Computed values

We ran DD-PBE0 on HSE06 geometries on W on Hf's site in HfO2 [Pca21] (charge 0, spin 1, about C1 symmetry, nucleus: W with 7 O at 2.04 to 2.25 Å, part of the defect and with the most spin) (remark: the electron may be partly the host's own) and found that its net spin on the atom (in its Voronoi cell) is 1.518 electrons.

We ran r2SCAN on HSE06 geometries on Re at an interstitial site (Reᵢ) in elemental silicon (charge 0, spin 1/2, about D2 symmetry, nucleus: Si with 4 Si at 2.35 to 2.39 Å and 1 Re at 2.72 Å, 2.72 Å from the atom with the most spin, mean of 2 alike, the higher in axial coupling's size of 2 such) and found that its net spin on the atom (in its Voronoi cell) is 0.005 electrons.